- α-cristobalite SiO₂(101) surface with 4.9 single silanol groups per nm², band of the Sn-O stretch of OH bonded to Sn (one mode per cell) at the reacting site after the step Sn-O-H* + HfCl4 → Sn-O-HfCl3* + HCl (earlier: SnCl4 binds at O-H and loses Cl as HCl, then H2O replaces the grafted group's Cl with OH, releasing HCl (three times)), A_cell = 1.6 nm²: DFT (PBEsol) (remark: such values missed their lab check in r2SCAN+rVV10; the product may have lower forms) harmonic wavenumber 581 cm-1